Computed values

Compound  Space group  Theory  Remark  Formation energy [eV per atom]
RuPd2Pt6  Immm  GGA-PBEsol  doubtful  0.0
ScCuSnS3  Cmc21  GGA-PBEsol  -  -1.1
HfTa2TiSi2  Pmc21  AM05  -  -0.7
ordered Rb0.5Li0.5Cl  Cmcm  GGA-PBEsol  -  -1.9
Ti3Pd4  I4/mmm  rev-vdW-DF2  doubtful: it includes the strain energy of another functional's geometry  -0.6
Al2B6N5P3  P3m1  LDA  doubtful: it includes the strain energy of another functional's geometry  -0.7
TaNb2Si6  C222  r²SCAN+SOC  -  -0.5
ZrTa2WC4  I-4m2  PET-MAD-S 1.6 (machine-learned potential)  -  -0.6